Calculated properties

atomic Cl adsorbed on Si-terminated TaSi2(10-12) precovered with 5.2 Cl per nm², 1.53 nm² cell
functional: r2SCAN+rVV10//rev-vdW-DF2
remark: the same calculation in rev-vdW-DF2 missed its lab check on clean surfaces
E_ads (negative if bound): -3.58 eV
ΔE_ads relative to the clean surface (positive = weaker adsorption): 0.14 eV

monoclinic HfO2, La–Cu defect pair (La_Hf–Cu_i), charge -1, spin 1/2, about C1 symmetry, nucleus: La with 7 O at 2.24 to 2.46 Å, part of the defect, 3.05 Å from the atom with the most spin
functional: HSE06
remark: this charge is never the stable one
net unpaired spin inside the atomic Voronoi polyhedron: 0.000 electrons
d contribution to the site's PAW-sphere spin magnetisation: -0.001 electrons

amorphous indium-zinc oxide (1:5 In:Zn), Zn atom (bonded to 4 O at 1.93 to 2.06 Å) (the lower in coupling of 2 such), sample 4, generated by quenching, no defect introduced
functional: r2SCAN
remark: such values missed their lab check; a learned potential made the glass
⁶⁷Zn NMR quadrupolar coupling parameter C_Q: 16.8 MHz
quadrupolar asymmetry parameter ηQ: 0.68

clausthalite (PbSe), W on the Pb site
functional: DD-RSH-CAM
dNN(W–Se) at q = +4: 2.51 angstrom
displacement of W from the lattice site in charge state +4: 0.01 angstrom
dNN(W–Se) at q = +3: 2.58 angstrom
displacement of W from the lattice site in charge state +3: 0.01 angstrom
dNN(W–Se) at q = +2: 2.61 angstrom
displacement of W from the lattice site in charge state +2: 0.04 angstrom

aqueous cleavage of the Si-H bond of SiH(CH3)2-H (a cluster model of hydrogen-rich SiC or SiCO) by water, microsolvated by 3 additional waters, in pure water, direct adduct-free channel
functional: DLPNO-CCSD(T)/CBS//B3LYP-D4 plus ωB97M-V/SMD solvation
remark: this method missed its lab check
G(reactant complex) − G(separated reactants) at 25 °C: 23.1 kJ/mol
Gibbs free energy of activation for Si–O bond formation, Si–H bond cleavage and 4 H transfers at 25 °C relative to the separated reactants: 164.2 kJ/mol
Gibbs free energy of the product complex relative to the separated reactants at 25 °C: -55.0 kJ/mol

germanium-silicon bond oxidation by an aqueous etchant of H2O2 plus HF in the Ge(SiH3)3-SiH3 cluster used to model SiGe, single-step oxidation, alternative to the lowest path found, 3 added explicit waters, 1 M preassembled etchant
functional: ωB97M-V/C-PCM//B3LYP-D4
remark: this method missed its lab check; ωB97M-V's barriers for Ge and SiGe are far above those from measured etch rates
Δ‡G at 25 °C (greatest increase from the reactants or any preceding local minimum): 136.7 kJ/mol

a-In-Si-Zn-O (In:Si:Zn = 3:1:2) containing an H_i defect, site-averaged value
functional: HISS
remark: a learned potential made the glass; not checked against measurements
depth of the (+1/-1) level below the conduction band edge with only the hydride included in charge state -1: -0.44 eV

the product complex of the gas-phase ligand exchange Rh(hfac)(CO)2 + SiH2I2 → RhI(CO)2 + SiH2IOC(CF3)(CHC(CF3)(O)), singlet; hfac: hexafluoroacetylacetonate
functional: ωB97M-V//ωB97X-D3(BJ)
remark: not checked against measurements
enthalpy at 298 K with respect to the infinitely separated reactants: -46.6 kJ/mol

single Co adatom on Ta(110) with Ga in a quarter of its top layer
functional: r2SCAN+rVV10
remark: the added element's arrangement is assumed
shortest distance to an Ta atom at the transition state of the lowest-barrier hop: 2.41 angstrom
perpendicular height at the transition state for the most favourable hop, referenced to the clean surface's highest atom: 1.83 angstrom
Bader charge in the transition state (TS) of the easiest hop: -0.38 e
absolute value of the Hirshfeld-projected spin moment on the adatom, easiest-hop TS: 1.86 μ_B

product complex of the gas-phase ligand exchange Ru(acac)2(CO)2 + Al(CH3)2Cl → Ru(acac)Cl(CO)2 + Al(acac)(CH3)2, singlet; acac: acetylacetonate
functional: PBE0-D3(BJ)//ωB97X-D3(BJ)
remark: not checked against measurements
enthalpy at 298 K with respect to the infinitely separated reactants: -104.2 kJ/mol

near-interfacial V_O in an amorphous Hf0.5Zr0.5O2/SiO2 bilayer, both layers amorphous, 1.2 Å into the amorphous Hf0.5Zr0.5O2 from interface 1, total charge +2, reaction: H in the O vacancy + H on a nearby anion → the vacancy + H2
functional: r2SCAN
remark: one path at one site in one model; may include a change elsewhere in the stack; only H's modes are counted; not checked against measurements
change in forward barrier height due to zero-point energy, for hydrogen: -0.174 eV
zero-point energy correction to the forward activation energy, with deuterium: -0.123 eV
zero-point shift of the backward barrier, protium: -0.047 eV
zero-point shift of the backward barrier, ²H: -0.033 eV
zero-point energy correction to the reaction energy, with hydrogen: -0.127 eV
zero-point energy correction to the reaction energy, with deuterium: -0.090 eV

the aqueous cleavage of the Si-Sb bond of SiH2(OH)-SbH2 (a cluster model of antimony-doped silicon) by F⁻ with NH4⁺, 3 further explicit waters, etchant at 1 mol/L, its parts already together, associative path
functional: ωB97M-V/SMD//B3LYP-D4
remark: this method missed its lab check; the vibrations don't confirm a saddle
Gibbs free energy change at 25 °C from the separated reactants to transition state 1 (Si-F bond-forming step): 40.2 kJ/mol